formula & symmetry & case & functional & calculated band gap [eV] \\
\hline
VRh4Pt4(110) surface & I4/mmm & 5.8 Å slab & PBEsol+DMFT & 0.00 \\